Simulation summary

* Al2GaInN4 (P3m1, trigonal): SevenNet-0 (machine-learned potential) E_f -0.76 eV per atom
* Lu2AsPO8 (I-4m2, tetragonal), +1.6% biaxial strain in the (100) plane, other dimensions held: PBEsol nearest-neighbor distance averaged over all atoms 1.736 angstrom, shortest Lu nearest-neighbour distance 2.191 angstrom, first-shell Lu bond distance (max.) 2.416 angstrom